Calculated properties

## an O vacancy with added F near the interface of amorphous La2O3 on amorphous SiO2, 6.1 Å into the amorphous La2O3 from interface 1
DFT-r2SCAN results
remark: one site in one model; a metastable level in HSE06; includes a wider rearrangement of the stack; involves a charge at which the stack's own anions bond to each other; the same calculation in HSE06 missed its lab check
+3/+2 trap level above the valence band edge of amorphous La2O3: 0.97 eV